DFT results

* amorphous InGaO_x (In/Ga = 1/5), In atom (with a share of the trapped electrons; neighbours O at 2.11, 2.17, 2.28, 2.28 and 2.46 Å; nearest metal Ga at 2.81 Å; 2.15 Å from the defect) at an O vacancy (charge 0; the missing O was bonded to 1 In and 3 Ga; nearest metals Ga at 1.3 Å, In at 2.2 Å, Ga at 2.4 Å, Ga at 3.0 Å and In at 3.5 Å): r²SCAN (remark: a learned potential made the glass) defect-induced increase in the s-electron population of the atom's sphere 0.08
* Ni2Al3 (space group P-3m1), aluminum interstitial, most stable open-site configuration found, dumbbells excluded: RPBE + dilute-defect thermodynamics with r2SCAN vibrations (remark: not checked against measurements) base-10 logarithm of the equilibrium number of defects per lattice site at 400 °C in the stoichiometric compound -4.6, log10 of the equilibrium defect concentration per lattice site at 400 °C with 0.2 at.% excess Al -4.0, log10 of the equilibrium defect concentration per lattice site at 400 °C with 0.2 at.% excess Ni -5.5
* C2H5OH adsorbed on bare Ir(111), intact molecule, surface coverage 0.98 nm^-2: vdW-DF2 (remark: the same calculation in r2SCAN+rVV10 missed its lab check) Ead (negative values indicate attraction to the surface) -0.55 eV
* atomic O adsorbed on aminated monoclinic HfO2(001), with 3.8 bridging NH2 and 3.8 bridging OH per nm², coverage 0.95 per nm², reacted: NOH2 (with NH2 from the surface, on Hf): RPBE-D3//r2SCAN+rVV10 (remark: not checked against measurements; the surface is metastable, as it has a lower form; other products may be lower) reactive adsorption energy relative to the gas-phase molecule (negative = exothermic) -3.33 eV
* uncovered MgO (100) crystal face, etch step *OH + *OH → *O + H2O(g) (H2O forming from OH and a neighbouring OH; once the site has reacted with 2 HBr), 1.41 nm² supercell: r2SCAN+rVV10 (remark: not checked against measurements; a higher saddle may lie on the way; the initial surface may have a lower form; the saddle covers only a later part of the step; the saddle covers only part of the step) activation energy of the reverse reaction starting from the adsorbed products 0.83 eV
* bare TiSi2 (C54) (001), tetrakis(dimethylamido)hafnium adsorbed on a full inhibitor layer of 3-hexyne (bound by hexyne → C6H9* + H*; 2.6 per nm²), less one molecule per cell,, in-plane cell area 1.57 nm², pressure of the gas 10 Pa: transition-state theory on r2SCAN+rVV10 (remark: not checked against measurements; the slab has a lower form; with estimated vibrations) log₁₀ of the equilibrium fractional surface coverage of the undissociated molecule at 250 °C, reactions excluded -2.1
* amorphous InZnO_x (In/Zn = 1/1), In atom (bonded to 6 O; 3.93 Å from the defect) at interstitial H (charge -1; as a hydroxyl; nearest metals Zn at 2.4 Å, Zn at 2.6 Å, Zn at 2.7 Å, Zn at 2.7 Å and Zn at 2.9 Å): HSE06 on r2SCAN geometries (remark: such values missed their lab check, which had only other elements; a learned potential made the glass; it may ionize in a larger cell; metals trap two of the electrons, and in HSE06 such forms are almost never as stable as charge +1; includes a lasting rearrangement of the glass) C_Q(¹¹⁵In) 227 MHz
* wurtzite aluminium nitride, substitutional rhenium on the aluminum site, minimum-energy configuration at every charge state: DD-r2SCAN (remark: not checked against measurements) lowest eigenvalue of the elastic dipole tensor in charge state 0 (positive for lattice expansion) 0.7 eV, middle principal value of the elastic dipole tensor Pij at q = 0 (positive = expands the crystal) 9.1 eV, largest eigenvalue of the defect force-dipole tensor at charge 0 (positive when the defect expands the lattice) 9.1 eV
* the gas-phase reaction Al(OEt)3 + NH3 → Al(NH2)(OEt)2 + EtOH: PBE0-D3(BJ) magnitude of the imaginary frequency at the transition state 971 cm^-1, breaking N-H bond length in the transition state 1.404 Å, breaking Al-O bond length in the transition state 1.874 Å, TS O-H bond distance (bond being made) 1.150 Å, TS Al-N bond distance (bond being made) 1.893 Å
* (0001) surface of β-Si3N4 covered by 6.0 NH2 and 6.0 NH per nm², reaction N-HfCl3* + NH3 → N-HfCl2(NH2)* + HCl (co-reactant's ligand exchange; following N-H* + HfCl4 → N-HfCl3* + HCl; the grafted Hf is bonded to one N and three NH2 of the surface), surface cell area 1.50 nm²: transition-state theory on rev-vdW-DF2//r2SCAN+rVV10 (remark: r2SCAN+rVV10 missed its lab check on barriers; the products lie above the transition state) log rate (base 10, s⁻¹ per free site) with the gas at 1 Torr as the initial state, at 100 °C -11.1, log rate (base 10, s⁻¹ per free site) with the gas at 1 Torr as the initial state, at 200 °C -8.3, log rate (base 10, s⁻¹ per free site) with the gas at 1 Torr as the initial state, at 300 °C -6.5, log rate (base 10, s⁻¹ per free site) with the gas at 1 Torr as the initial state, at 400 °C -5.2, log10[k(100 °C)/s⁻¹], starting from the adsorbed state -7.6, log10[k(200 °C)/s⁻¹], starting from the adsorbed state -3.6
* SiF2I adsorbate on CoSi2(111), Si-terminated: r2SCAN+rVV10//rev-vdW-DF2 (remark: the same calculation in rev-vdW-DF2 missed its lab check) formation energy (gas-phase reference states: HF, SiH4, HI, H2) -4.54 eV
* amorphous Si52N56H16 (a model of Si-rich SiN:H at 13 at.% H concentration), reaction Si-Si + HF → Si-F + H-Si of one molecule with one Si-Si bond, at one 2.6 Å bond picked for a low transition state, with the attacked Si bonded to 2 N and 2 Si, and the leaving Si to 1 N and 3 Si at angles of 109°, 112° and 126° to the bond, with the molecule beside it, before it reacts: r2SCAN+rVV10 (remark: the glass is a bond-switching model) net Bader charge of the silicon atom under attack 1.68 e, QTAIM charge of the leaving Si atom 0.87 e, partial charge (Bader) on the molecule's F -0.82 e, Bader charge of the transferred hydrogen 0.72 e
* adsorbed CO on the (111) surface of molybdenum, 1.2 nm² surface supercell: optB88-vdW//rev-vdW-DF2 (remark: the surface itself rearranges) mean adsorption energy (per adsorbate, negative for favorable adsorption) at a surface density of 19.1 nm⁻² -0.98 eV
* CsHg2 (space group Imma), r²SCAN geometry, a < b < c setting: r2SCAN + spin-orbit coupling + Boltzmann transport with a constant relaxation time (remark: the same calculation in r2SCAN missed its lab check on Hall coefficients for a constant mean free path; a component's sign depends on the scattering that is assumed) ordinary Hall coefficient R0 at 295 K in a weak field parallel to a (negative for electron-like carriers) -8.46 ×10⁻¹⁰ m³/C, weak-field ordinary Hall coefficient at 295 K with the magnetic field along the b axis -11.2 ×10⁻¹⁰ m³/C, ordinary Hall coefficient R0 in the low-field limit (T = 295 K, H ∥ c, negative for electrons) -5.70 ×10⁻¹⁰ m³/C, ordinary ⟨RH⟩ (295 K, B → 0, orientation average) -8.45 ×10⁻¹⁰ m³/C
* reduced-density amorphous InGaZnO4 (ρ = 5.24 g cm⁻³), O atom (bonded to 1 In, 1 Ga and 1 Zn; 2.14 Å from the defect) at interstitial H (charge +1; as a hydroxyl; nearest metals Ga at 2.4 Å, Zn at 2.5 Å, Ga at 2.7 Å, Ga at 3.4 Å and Zn at 3.5 Å): r²SCAN (remark: not checked against measurements; a learned potential made the glass; without the cell's charged background, about 0.2 eV higher per unit of positive charge; with the core hole its sign may differ) O 1s XPS binding energy shift (initial-state approximation) referenced to the mean of all O sites in the defect-free film 0.04 eV, O 1s binding energy shift in the initial-state approximation, relative to the same atom without the defect 0.15 eV
* CH3CH(CH3)NCHCNC(CH2)CH3(a) → CH3CH(CH3)NCHC(a) + CH3C(CH2)N(a) at the Si-terminated NiSi2(111) surface: harmonic transition-state theory on optB88-vdW//rev-vdW-DF2 (remark: the same calculation in rev-vdW-DF2 missed its lab check on barriers) log10 of the forward rate constant in s⁻¹ at 200 °C 3.0, log10 of the forward rate constant in s⁻¹ at 300 °C 4.7, log10 of the forward rate constant in s⁻¹ at 400 °C 6.0, 300 °C reverse rate constant per site at unit coverages, log10(k/s⁻¹) 3.6
* amorphous GaZnO_x (Ga/Zn = 1/2), Zn atom (bonded to 4 O; 2.12 Å from the defect) at an O vacancy (charge +2; the missing O was bonded to 4 Zn; nearest metals Zn at 2.1 Å, Zn at 2.4 Å, Zn at 2.5 Å, Zn at 2.9 Å and Ga at 3.0 Å): HSE06 on r2SCAN geometries (remark: such values missed their lab check; a learned potential made the glass; includes a lasting rearrangement of the glass; the sign means little, as η is near 1) ⁶⁷Zn quadrupole coupling constant (C_Q) 23.5 MHz
* gaseous MnCp(OH), name: (cyclopentadienyl)(hydroxo)manganese: ωB97M-V//ωB97X-D3(BJ) (remark: not checked against measurements) adiabatic ionisation energy 7.77 eV, electron affinity (vertical) 0.16 eV, adiabatic electron affinity (AEA) 0.39 eV, vertical detachment energy of the anion 0.70 eV
* gaseous MoCl2Br3, name: tribromodichloromolybdenum: ωB97X-D3(BJ) shortest Mo–Cl bond length (central atom to ligand) 2.168 Å, longest Mo–Cl distance from the central atom to a ligand 2.267 Å, shortest Mo–Br bond length (central atom to ligand) 2.396 Å, longest Mo–Br distance from the central atom to a ligand 2.411 Å, smallest Br–Mo–Br bond angle 85 deg, maximum Br-Mo-Br angle 135 deg
* bare Cu(111), reaction pyrrole → C4H4N* + H* (by C-H scission), 0.88 nm² cell: rev-vdW-DF2//r2SCAN+rVV10 (remark: r2SCAN+rVV10 missed its lab check on barriers) Ea from the adsorbed state 1.43 eV, TS energy relative to separated reactants 0.79 eV
* gaseous ZrCl(OH)2, name: chlorodihydroxozirconium: ωB97M-V//ωB97X-D3(BJ) zirconium 4d content of the orbital containing the added electron in the relaxed negative ion 49 %, zirconium 5s content of the orbital containing the added electron in the relaxed negative ion 43 %, contribution from outside the free atoms' occupied shells to the extra electron's orbital in the optimised anion 5 %, rms radius of the anion orbital holding the extra electron after geometry relaxation 2.2 Å
* PtSbSe (space group P213), r2SCAN structure: LAK + Boltzmann transport with a constant mean free path (remark: not checked against measurements) [ρ(B) − ρ(0)]/ρ(0) (orbital, B ⊥ J, mean of three axes, Bλ = 100 T nm) 1.6 %, [ρ(B) − ρ(0)]/ρ(0) (orbital, B ⊥ J, mean of three axes, Bλ = 1000 T nm) 47 %, orbital magnetoresistance with field parallel to current (average of three axes, B times mean free path = 100 T nm) 0.65 %, orbital magnetoresistance with field parallel to current (average of three axes, B times mean free path = 1000 T nm) 22 %
* the gas-phase dissociative ionization e⁻ + Ir(CO)2 → Ir(CO)⁺ + CO + 2 e⁻: ωB97M-V//ωB97X-D3(BJ) (remark: not checked against measurements) thermochemical threshold Eth(0 K) 10.38 eV
* Ta(O)H → TaH + O (gas phase): PBE0-D3(BJ)//ωB97X-D3(BJ) (remark: not checked against measurements; includes a large, rough spin-orbit shift; a ground state's spin is unsure) BDE(0 K) 8.11 eV
* Mo at the coincidence interface of Ru(0001) with Ti-terminated TiN(111), one solute atom per 1.01 nm², matched at 16:13 surface cells, rotated by 13.9°, TiN strained by 0.3% and 0.3%: r²SCAN (remark: this method missed its lab check; an idealized interface, with no sites tried inside the TiN; the conductor would break within itself first) ΔW_sep per solute atom (Rice-Wang), solute on the Ru fracture surface, negative for embrittlement -0.30 eV, change in ideal work of separation per area, solute remaining on the Ru surface -0.05 J m-2
* an O vacancy near the interface of amorphous Al2O3 on amorphous In3GaZn2O8, 6.7 Å into the amorphous In3GaZn2O8 from interface 2, total charge +2, reaction: H in the O vacancy + H on a nearby anion → the vacancy + H2: HSE06 + transition-state theory with a kT/h prefactor (remark: one path at one site in one model; an end point may not be fully relaxed; not checked against measurements) log₁₀ of the forward reaction rate (s⁻¹) including zero-point energy at 125 °C 9.5, log₁₀ of the forward reaction rate (s⁻¹) including zero-point energy at 400 °C 11.1
* C6H6 overlayer on tetragonal MoSi2(112) with Si termination, 1.65 nm² surface supercell: RPBE//rev-vdW-DF2 (remark: not checked against measurements; at best metastable in rev-vdW-DF2) mean adsorption energy (per adsorbate, negative for favorable adsorption) at a surface density of 2.4 nm⁻² 0.67 eV
* tetragonal perovskite barium metatitanate, substitutional yttrium on the barium site: r2SCAN with HSE06 band edges + a hydrogenic model with r2SCAN's band mass (remark: the perfect host is probably unstable at 0 K; the host's gap is unsure; this method missed its lab check) (+/0) thermodynamic transition level above the valence band edge 3.31 eV, (+/0) thermodynamic transition level below the conduction band edge 0.00 eV
* reaction Ni(EtCp)2* → Ni(EtCp)* + (EtCp)* on Ni/Si-terminated NiSi(111): harmonic transition-state theory on rev-vdW-DF2 (remark: this method missed its lab check on barriers; only an estimate, as no saddle converged) log10 of the forward rate constant in s⁻¹ at 200 °C 4.9, log10 of the forward rate constant in s⁻¹ at 300 °C 6.2, log10 of the forward rate constant in s⁻¹ at 400 °C 7.1, 300 °C reverse rate constant per site at unit coverages, log10(k/s⁻¹) -18.1, log10 of the reactive sticking probability at 300 °C 0.0
* interstitial H in amorphous In-Ga oxide (In:Ga = 1:1), 180-atom sample no. 7, Fermi level at the conduction band minimum, against ½H2: DD-PBE0 (remark: a learned potential made the glass; not checked against measurements) E_form (q = +1, most stable site) -0.98 eV, formation energy at the most stable site in charge state -1 (hydride only at charge -1) 0.49 eV
* amorphous In-Ga-Zn-O (In:Ga:Zn = 5:1:3), In atom (bonded to 5 O; 2.81 Å from the defect) at interstitial H (charge -1; as H on metal; nearest metals In at 1.9 Å, In at 1.9 Å, In at 2.5 Å, In at 2.8 Å and Zn at 3.3 Å): HSE06 on r2SCAN geometries (remark: such values missed their lab check, which had only other elements; a learned potential made the glass; usually not the lowest form at this charge; the sign means little, as η is near 1) C_Q(¹¹⁵In) -150 MHz
* the gas-phase reaction AlH2(MeCp) → AlH3 + cyclo[C(CH2)CHCHCHCH]: PBE0-D3(BJ) (remark: a bond opens before this saddle, over an unknown barrier) absolute value of the TS imaginary frequency 526 cm^-1, C-H bond length in the transition state (breaking bond) 1.877 Å, Al-C bond length in the transition state (breaking bond) 2.877 Å, Al···H distance in the TS geometry (bond making) 1.648 Å